DFT results

Calculations on ZnSnP2 (R3m) (on the lattice of ZnSnAs2) with r2SCAN yield a lowest zone-center optical phonon frequency (negative if imaginary) of 68.59 cm⁻¹.
Calculations on hexagonal Nb4ZnGeC2 (No. 187) with PBEsol yield a lowest zone-center optical phonon frequency (negative if imaginary) of 82.70 cm⁻¹, a phonon-limited in-plane resistivity ρab at 300 K of 54.13 micro-ohm cm, a ρph(300 K) along c of 106.8 micro-ohm cm, a λe-ph of 0.553 and a conduction-electron mean free path at 300 K of 3.694 nm.